TiMoBe4 in F-43m by r²SCAN -> E_f -0.25 eV/atom
Mn2CoSb in Cmcm by r²SCAN -> E_f -0.06 eV/atom
anti-CdI2-type Ti2O in P-3m1 by GGA-PBEsol -> E_f -1.91 eV/atom
BaZrF6 in P63/mmc by GGA-PBE -> E_f -3.84 eV/atom